At the PBE0-D3(BJ)/SMD//B3LYP-D4 level, Si–Si bond breaking by F⁻ attack on SiH(SiH3)2-SiH3 in water (cluster model for Si) (extra explicit waters: 3, etchant: 1 M, mechanism: associative) (remark: this method missed its lab check; no saddle was found, so a constrained structure stands in for it; in ωB97M-V/SMD it lies below a neighboring minimum, so is no barrier from that side) shows a relative Gibbs energy of TS1 (Si-F formation, 25 °C, separated reactants taken as zero) of 62.1 kJ mol⁻¹ and a G(TS2) − G(separated reactants) for the Si–Si bond-breaking step at 25 °C of 114.3 kJ mol⁻¹.
At the ωB97M-V/C-PCM//B3LYP-D4 with no outer waters level, the aqueous equilibrium [Ce(H2O)8]³⁺ + C5H7NO4²⁻ ⇌ [Ce(C5H7NO4)(H2O)5]⁺ + 3 H2O (ligand, in any protonation state: L-glutamate) (remark: the same calculation in ωB97M-V/SMD missed its lab check) shows a log stability constant (log₁₀ K) at 25 °C of 31.8.